DFT results

We ran r²SCAN+D3(BJ) on a sheet of PbFCl-type CaHBr (2-layer) and found that its cleavage energy is 0.30 J/m^2.
We ran PBE+D3(BJ) on a sheet of HfSSe (No. 160) (2-layer) and found that its cleavage energy is 0.43 J/m^2.
We ran rev-vdW-DF2 on a sheet of Sn₂Ge₂S₃Te (No. 6) (2-layer) and found that its cleavage energy is 0.52 J/m^2.
When a sheet of SnGeSeTe (No. 11) (2-layer) is calculated with rev-vdW-DF2 (remark: doubtful), the cleavage energy is 0.48 J/m^2.